TaNbC2 (space group P4/mmm) was studied in PBEsol+SOC, where its temperature coefficient of resistivity at 300 K equals 0.41 % per K, its electrical resistivity at 77 K equals 2.1 μΩ·cm, its 8 nm wire resistivity at 300 K along the best of three axes equals 21 μΩ·cm, its 300 K current-weighted mean free path of conduction electrons equals 4.4 nm, its Drude relaxation time at 300 K equals 4.9 fs and its electronic thermal conductivity κ_e at 300 K estimated using the Wiedemann-Franz law equals 44 W/m·K.
Ti6O (space group P-31c) (at 600 K) was studied in r²SCAN, where its third- to second-order force ratio F_3/F_2 in percent at classical thermal displacements equals 20, its 100 × τ_4ph⁻¹/τ_total⁻¹ for heat-carrying modes equals 5 and its percentage of lattice thermal conductivity from wave-like tunnelling equals 8.
Holes in C8H10K4O13 (space group C2) was studied in HSE06+SOC (remark: The holes are so heavy that they may hop rather than move in bands, which the calculation assumes), where its Seebeck coefficient at 300 K and a carrier concentration of 1e+18 cm⁻³ equals 700 uV/K, its Seebeck coefficient at 300 K and a carrier concentration of 1e+19 cm⁻³ equals 502 uV/K, its Seebeck coefficient at 300 K and a carrier concentration of 1e+20 cm⁻³ equals 304 uV/K and its Seebeck coefficient at 300 K and a carrier concentration of 1e+21 cm⁻³ equals 111 uV/K.
Within r²SCAN, monoclinic CaSi₂O₅ is found to have a c_V(298 K) of 0.717 J/g·K.
Within r²SCAN, LaFeSi (space group P4/nmm) is found to have a temperature derivative of thermal pressure in the a direction at 300 K of 2.1 MPa/K, a b-axis thermal pressure coefficient at 300 K of 2.1 MPa/K and a thermal pressure coefficient along the c axis at 300 K of 1.8 MPa/K.
SrMn₃(P₂O₇)₂ (space group P2₁/c) was studied in r²SCAN+U, where its per-axis rms displacement of Sr atoms from equilibrium at 0 K equals 0.043 angstrom, its per-axis rms displacement of Mn atoms from equilibrium at 0 K equals 0.045 angstrom, its per-axis rms displacement of P atoms from equilibrium at 0 K equals 0.041 angstrom and its per-axis rms displacement of O atoms from equilibrium at 0 K equals 0.059 angstrom.
α-BP₃N₆ (at 600 kelvin) was studied in r²SCAN, where its κ_L along a equals 30 W/m·K, its lattice thermal conductivity along [010] equals 31 W/m·K and its κ_ph ∥ c equals 27 W/m·K.
SrSi₂B₂O₈ (space group Pnma) (at 600 kelvin) was studied in r²SCAN, where its ω at 50% κ_ph accumulation equals 74 cm⁻¹ and its ω at 90% κ_ph accumulation equals 420 cm⁻¹.
Within r²SCAN+SOC, ordered Sr₀.₇₅Ca₀.₂₅Te (space group Cmmm) is found to have a thermopower S (undoped, T = 900 K) of -290 uV/K.
Within r²SCAN+SOC, SrCu₄As₂ (space group R-3m) (remark: The undoped crystal's own electrons and holes change the coefficient by 10 μV/K or more up to 10²¹ per cm³ at 300 K, up to 10²¹ at 600 K and up to 10²¹ at 900 K, and the second set's often at heavier doping and lower temperature too. Those values, of which some even have their sign reversed, hang on the overlap, and on giving electrons and holes the same relaxation time. r2SCAN can close a real gap. HSE06 gives these bands no gap) is found to have an intrinsic S_aa(300 K) of -8 uV/K, an intrinsic S_aa(600 K) of -7 uV/K, an intrinsic S_aa(900 K) of -1 uV/K, a S_c (undoped, 300 K) of -28 uV/K, a S_c (undoped, 600 K) of -51 uV/K and a S_c (undoped, 900 K) of -68 uV/K.
Cu₂ZnGeTe₂S₂ (space group C2) was studied in r²SCAN, where its frequency of the strongest IR mode equals 328 cm⁻¹, its integrated IR intensity (strongest peak) equals 345 km/mol, its total infrared intensity equals 1567 km/mol and its highest infrared-active longitudinal optical mode frequency equals 341 cm⁻¹.
scandium bromide (space group R-3) (at 300 kelvin) was studied in r²SCAN+rVV10, where its median speed of heat-carrying phonons along the highest-κ direction equals 1.3 km s⁻¹ and its τ_median of heat carriers along the axis of largest κ equals 9.0 ps.